Simulation summary

Within DFT (r2SCAN), a Zn atom (bonded to 4 O; 3.74 Å from the defect) at an O vacancy holding two H (charge +2; as one H on metal and a hydroxyl; the missing O was bonded to 3 In and 1 Zn; nearest metals In at 2.1 Å, In at 2.1 Å, In at 2.6 Å, Zn at 2.7 Å and Ga at 3.2 Å) in InGaZnO4 quenched into the amorphous state at 3 K ps⁻¹ (remark: such values missed their lab check; a learned potential made the glass) is found to have a quadrupole coupling C_Q of ⁶⁷Zn of -25.4 MHz and a field-gradient asymmetry η of 0.56.